DFT results

Compound, Symmetry, Case, Functional, Result
Bi2Se2S, R-3m, "(0001) surface, ending in Se over Bi, from the bulk band edges", HSE06 hybrid DFT, ionization energy 5.87 eV
La₃ZnAlS₇, P6₃, "nitrogen on the sulfur site, on the 2b lattice site, (x, y, z) = (1/3, 2/3, 0.78)", r2SCAN with HSE06 band edges, unpaired electrons (charge +3) 0.00; unpaired electrons (charge 0) 1; unpaired electrons (charge -1) 0.00